Simulation summary

clean (0001) surface of ruthenium, bis(acetylacetonato)dicarbonylruthenium adsorbed on a full inhibitor layer of (dimethylamino)trimethylsilane (bound by SiMe3(NMe2) → SiC5H14N* + ½ H2; 1.9 per nm²), less one molecule per cell,, 1.57 nm² surface unit cell
functional: rev-vdW-DF2//r2SCAN+rVV10
remark: not checked against measurements
molecular ΔE_ads (negative for binding): -2.10 eV